1. VNi3, (10-10) film, thickness ≈ 8 Å, Co substituted for the outermost Ni: DFT-r2SCAN (remark: doubtful) electronic DOS in a window of about ±0.2 eV centered on the Fermi energy 0.811 states/eV per atom, DOS spin polarization near EF -32.88 %, maximum site-projected spin moment 1.939 μ_B